Computed values

According to r²SCAN, AuInMg3 (Pm-3m, #221) (remark: metallic, and in good metals electrons carry most of the heat) has a bulk over shear modulus of 2.74, a longitudinal sound speed of 3.83 km/s, a transverse sound speed of 1.90 km/s, a mean sound speed of 2.13 km/s, a Debye temperature of 231 K and a minimum lattice thermal conductivity of 0.57 W/(m K).

At the r2SCAN+rVV10 level, As3La6PSe2 (C2/m, #12) (remark: metallic, and in good metals electrons carry most of the heat) shows a bulk over shear modulus of 1.71, a longitudinal sound speed of 4.70 km/s, a transverse sound speed of 2.70 km/s, a mean sound speed of 3.00 km/s, a Debye temperature of 291 K and a minimum lattice thermal conductivity of 0.60 W/(m K).

At the r²SCAN level, AsErPt (P63/mmc, #194) (remark: metallic, and in good metals electrons carry most of the heat) shows a bulk over shear modulus of 2.62, a longitudinal sound speed of 3.94 km/s, a transverse sound speed of 1.98 km/s, a mean sound speed of 2.22 km/s, a Debye temperature of 245 K and a minimum lattice thermal conductivity of 0.60 W/(m K).

According to r²SCAN, Hf3Ni4Si4 (Immm, #71) (remark: metallic, and in good metals electrons carry most of the heat) has a bulk over shear modulus of 1.56, a longitudinal sound speed of 6.04 km/s, a transverse sound speed of 3.55 km/s, a mean sound speed of 3.93 km/s, a Debye temperature of 488 K and a minimum lattice thermal conductivity of 1.3 W/(m K).

At the r²SCAN level, K2WO4 (C2/m) shows a bulk over shear modulus of 3.27, a longitudinal sound speed of 3.31 km/s, a transverse sound speed of 1.54 km/s, a mean sound speed of 1.74 km/s, a Debye temperature of 196 K and a minimum lattice thermal conductivity of 0.51 W/(m K).

According to r²SCAN, In5Pt2Zr4 (P2/m, #10) (remark: metallic, and in good metals electrons carry most of the heat) has a bulk over shear modulus of 1.97, a longitudinal sound speed of 4.20 km/s, a transverse sound speed of 2.31 km/s, a mean sound speed of 2.58 km/s, a Debye temperature of 276 K and a minimum lattice thermal conductivity of 0.64 W/(m K).

At the r²SCAN level, CrGe3Pt4Sr2 (P-4m2, #115) (remark: metallic, and in good metals electrons carry most of the heat) shows a bulk over shear modulus of 4.89, a longitudinal sound speed of 3.66 km/s, a transverse sound speed of 1.47 km/s, a mean sound speed of 1.66 km/s, a Debye temperature of 183 K and a minimum lattice thermal conductivity of 0.50 W/(m K).

According to r²SCAN, HfPd5Sb (P4/mmm, #123) (remark: metallic, and in good metals electrons carry most of the heat) has a bulk over shear modulus of 3.07, a longitudinal sound speed of 4.42 km/s, a transverse sound speed of 2.10 km/s, a mean sound speed of 2.37 km/s, a Debye temperature of 272 K and a minimum lattice thermal conductivity of 0.72 W/(m K).

According to r2SCAN+U+rVV10, CaCo2Mn4O12 (P1) has a bulk over shear modulus of 1.66, a longitudinal sound speed of 6.03 km/s, a transverse sound speed of 3.49 km/s, a mean sound speed of 3.87 km/s, a Debye temperature of 521 K and a minimum lattice thermal conductivity of 1.5 W/(m K).

According to r²SCAN, Au3Ga2Mg3 (C2/m, #12) (remark: metallic, and in good metals electrons carry most of the heat) has a bulk over shear modulus of 4.01, a longitudinal sound speed of 3.39 km/s, a transverse sound speed of 1.47 km/s, a mean sound speed of 1.66 km/s, a Debye temperature of 189 K and a minimum lattice thermal conductivity of 0.52 W/(m K).

At the r²SCAN level, AsC2GeHf4 (P-6m2, #187) (remark: metallic, and in good metals electrons carry most of the heat) shows a bulk over shear modulus of 1.57, a longitudinal sound speed of 5.22 km/s, a transverse sound speed of 3.06 km/s, a mean sound speed of 3.39 km/s, a Debye temperature of 402 K and a minimum lattice thermal conductivity of 1.0 W/(m K).

According to r²SCAN, gamma-lead tetragermanate has a bulk over shear modulus of 2.34, a longitudinal sound speed of 5.59 km/s, a transverse sound speed of 2.92 km/s, a mean sound speed of 3.26 km/s, a Debye temperature of 416 K and a minimum lattice thermal conductivity of 1.2 W/(m K).

According to r2SCAN+rVV10, AlLa3Se6 (Cmc21, #36) has a bulk over shear modulus of 2.48, a longitudinal sound speed of 3.98 km/s, a transverse sound speed of 2.04 km/s, a mean sound speed of 2.28 km/s, a Debye temperature of 221 K and a minimum lattice thermal conductivity of 0.47 W/(m K).

According to r²SCAN, CuAsSe (Pbcn) has a bulk over shear modulus of 2.37, a longitudinal sound speed of 4.34 km/s, a transverse sound speed of 2.26 km/s, a mean sound speed of 2.52 km/s, a Debye temperature of 271 K and a minimum lattice thermal conductivity of 0.64 W/(m K).

According to r²SCAN, HfPd4Pt3 (Immm, #71) (remark: metallic, and in good metals electrons carry most of the heat) has a bulk over shear modulus of 2.65, a longitudinal sound speed of 4.45 km/s, a transverse sound speed of 2.23 km/s, a mean sound speed of 2.50 km/s, a Debye temperature of 299 K and a minimum lattice thermal conductivity of 0.80 W/(m K).

According to r²SCAN, AlCoGe (Pnma, #62) (remark: metallic, and in good metals electrons carry most of the heat) has a bulk over shear modulus of 1.77, a longitudinal sound speed of 6.21 km/s, a transverse sound speed of 3.52 km/s, a mean sound speed of 3.92 km/s, a Debye temperature of 481 K and a minimum lattice thermal conductivity of 1.3 W/(m K).

At the r²SCAN level, ordered Ta0.5Nb0.5SiSb (P4mm, #99) (remark: metallic, and in good metals electrons carry most of the heat) shows a bulk over shear modulus of 1.37, a longitudinal sound speed of 5.73 km/s, a transverse sound speed of 3.48 km/s, a mean sound speed of 3.85 km/s, a Debye temperature of 435 K and a minimum lattice thermal conductivity of 1.0 W/(m K).

According to r²SCAN, AsPb3Zr5 (P63/mcm, #193) (remark: metallic, and in good metals electrons carry most of the heat) has a bulk over shear modulus of 1.64, a longitudinal sound speed of 4.55 km/s, a transverse sound speed of 2.64 km/s, a mean sound speed of 2.93 km/s, a Debye temperature of 310 K and a minimum lattice thermal conductivity of 0.69 W/(m K).

At the r2SCAN+U level, AgCrF2O2 (P21/m, #11) shows a bulk over shear modulus of 3.33, a longitudinal sound speed of 4.54 km/s, a transverse sound speed of 2.10 km/s, a mean sound speed of 2.37 km/s, a Debye temperature of 304 K and a minimum lattice thermal conductivity of 0.91 W/(m K).

According to r²SCAN, Ca2Ga3Al5 (P-4m2) (remark: metallic, and in good metals electrons carry most of the heat) has a bulk over shear modulus of 2.25, a longitudinal sound speed of 5.35 km/s, a transverse sound speed of 2.82 km/s, a mean sound speed of 3.16 km/s, a Debye temperature of 344 K and a minimum lattice thermal conductivity of 0.82 W/(m K).

According to r²SCAN, CaGe2RhY (C2/m, #12) (remark: metallic, and in good metals electrons carry most of the heat) has a bulk over shear modulus of 1.57, a longitudinal sound speed of 5.10 km/s, a transverse sound speed of 3.00 km/s, a mean sound speed of 3.32 km/s, a Debye temperature of 358 K and a minimum lattice thermal conductivity of 0.81 W/(m K).

According to r2SCAN+rVV10, CsCuS4 (P212121, #19) has a bulk over shear modulus of 1.72, a longitudinal sound speed of 3.24 km/s, a transverse sound speed of 1.85 km/s, a mean sound speed of 2.06 km/s, a Debye temperature of 208 K and a minimum lattice thermal conductivity of 0.45 W/(m K).

According to r²SCAN, GaO8RbSi3 (P-1, #2) has a bulk over shear modulus of 2.07, a longitudinal sound speed of 5.39 km/s, a transverse sound speed of 2.92 km/s, a mean sound speed of 3.26 km/s, a Debye temperature of 396 K and a minimum lattice thermal conductivity of 1.0 W/(m K).

At the r²SCAN level, GePtRh (F-43m, #216) (remark: metallic, and in good metals electrons carry most of the heat) shows a bulk over shear modulus of 3.01, a longitudinal sound speed of 4.80 km/s, a transverse sound speed of 2.30 km/s, a mean sound speed of 2.59 km/s, a Debye temperature of 307 K and a minimum lattice thermal conductivity of 0.83 W/(m K).

At the r²SCAN level, Ru3Y3Zn8 (Immm, #71) (remark: metallic, and in good metals electrons carry most of the heat) shows a bulk over shear modulus of 2.23, a longitudinal sound speed of 4.65 km/s, a transverse sound speed of 2.47 km/s, a mean sound speed of 2.76 km/s, a Debye temperature of 318 K and a minimum lattice thermal conductivity of 0.80 W/(m K).

At the r2SCAN+rVV10 level, AgAuSe2Te2 (P2/c, #13) (remark: metallic, and in good metals electrons carry most of the heat) shows a bulk over shear modulus of 2.11, a longitudinal sound speed of 2.92 km/s, a transverse sound speed of 1.57 km/s, a mean sound speed of 1.75 km/s, a Debye temperature of 177 K and a minimum lattice thermal conductivity of 0.39 W/(m K).

At the r²SCAN level, MnNi2ZnN (P4/mmm) (remark: metallic, and in good metals electrons carry most of the heat) shows a bulk over shear modulus of 2.41, a longitudinal sound speed of 6.09 km/s, a transverse sound speed of 3.14 km/s, a mean sound speed of 3.52 km/s, a Debye temperature of 472 K and a minimum lattice thermal conductivity of 1.4 W/(m K).

At the r²SCAN level, As4HfNi2Pd2Ti2 (Pm, #6) (remark: metallic, and in good metals electrons carry most of the heat) shows a bulk over shear modulus of 2.35, a longitudinal sound speed of 5.16 km/s, a transverse sound speed of 2.69 km/s, a mean sound speed of 3.00 km/s, a Debye temperature of 355 K and a minimum lattice thermal conductivity of 0.92 W/(m K).

At the r²SCAN level, Al3Ge2Mg3Ni (P-62m, #189) (remark: metallic, and in good metals electrons carry most of the heat) shows a bulk over shear modulus of 1.63, a longitudinal sound speed of 6.20 km/s, a transverse sound speed of 3.61 km/s, a mean sound speed of 4.00 km/s, a Debye temperature of 465 K and a minimum lattice thermal conductivity of 1.1 W/(m K).

At the r²SCAN level, BiInS4Zn (Imma, #74) shows a bulk over shear modulus of 2.65, a longitudinal sound speed of 4.48 km/s, a transverse sound speed of 2.24 km/s, a mean sound speed of 2.52 km/s, a Debye temperature of 263 K and a minimum lattice thermal conductivity of 0.61 W/(m K).

At the r²SCAN level, Sr2CuAl7 (P-4m2) (remark: metallic, and in good metals electrons carry most of the heat) shows a bulk over shear modulus of 1.73, a longitudinal sound speed of 5.71 km/s, a transverse sound speed of 3.27 km/s, a mean sound speed of 3.63 km/s, a Debye temperature of 390 K and a minimum lattice thermal conductivity of 0.89 W/(m K).

According to r²SCAN, AsSSm (Pnma, #62) (remark: metallic, and in good metals electrons carry most of the heat) has a bulk over shear modulus of 1.50, a longitudinal sound speed of 5.00 km/s, a transverse sound speed of 2.97 km/s, a mean sound speed of 3.29 km/s, a Debye temperature of 350 K and a minimum lattice thermal conductivity of 0.78 W/(m K).